The N–N interstitial–interstitial complex in cubic Mo (No. 229) (108-site supercell) was studied in PBEsol on rescaled r2SCAN geometries (remark: not checked against measurements; the interaction reaches far, so further shells and periodic images may matter; only an order of magnitude, with no vibrational entropy), where its log10 of the equilibrium association constant K = [XY]/([X][Y]) in dilute solution at 100 °C (pair and free-solute concentrations per host atom) equals 5.0 and its log10 of the equilibrium association constant K = [XY]/([X][Y]) in dilute solution at 400 °C (pair and free-solute concentrations per host atom) equals 3.0.
Within RPBE on rescaled r2SCAN geometries, the Ru-N pair (Ru on Al's site and interstitial N) in Al (Fm-3m) (108-site supercell) (remark: not checked against measurements; may not be converged with the k-mesh; only an order of magnitude, with no vibrational entropy) is found to have a log10 of the equilibrium association constant K = [XY]/([X][Y]) in dilute solution at 100 °C (pair and free-solute concentrations per host atom) of 1.4 and a log10 of the equilibrium association constant K = [XY]/([X][Y]) in dilute solution at 400 °C (pair and free-solute concentrations per host atom) of 1.2.
Within r2SCAN, the substitutional Si-Si pair on Ru sites in hexagonal Ru (No. 194) (96-site supercell) (remark: not checked against measurements; the interaction reaches far, so further shells and periodic images may matter; only an order of magnitude, with no vibrational entropy) is found to have a log10 of the equilibrium association constant K = [XY]/([X][Y]) in dilute solution at 100 °C (pair and free-solute concentrations per host atom) of 2.1 and a log10 of the equilibrium association constant K = [XY]/([X][Y]) in dilute solution at 400 °C (pair and free-solute concentrations per host atom) of 1.6.